isolated Fe atom on substrate-free 1H-WSe2 single layer with two side-by-side through-thickness Se divacancies, where it lands
functional: r2SCAN+rVV10
remark: this method missed its lab check
d⊥ from the sheet mid-plane: 1.64 Å

W(110) + 3.5 O/nm² (adsorbed on the bare surface), removal of one surface atom as WO3(g), 0.85 nm² cell
functional: RPBE//r2SCAN+rVV10
remark: not checked against measurements; an upper bound
removal energy at the easiest site found, with any ligands taken from the surface: 9.11 eV

SiI3CH3(ads) → CH3(ads) + SiI3(ads) on Mo(110)
functional: RPBE//rev-vdW-DF2
remark: it probably has a faster way to split; only an estimate, as no saddle converged; a reactant or product has no intact minimum
saddle-point energy with respect to the gaseous reactant: 0.09 eV

amorphous SiO2 with 4.1 OH per nm², (1-ethyl-1,4-cyclohexadiene)(ethylbenzene)ruthenium adsorbed on a full inhibitor layer of butylphosphonic acid (bound by BuPO3H2 + OH* → PC4H10O3* + H2O; 3.4 per nm²), less one molecule per cell,, 1.45 nm² cell
functional: r2SCAN+rVV10
remark: one patch of a glass that a learned potential made; the slab has a lower form
shortest H···H distance between the molecule and an inhibitor: 2.11 Å
elevation of the precursor's Ru above the highest non-hydrogen atom of the undisturbed layer: -1.6 Å
net molecular charge in the adsorbed state (Bader partitioning): 0.01 e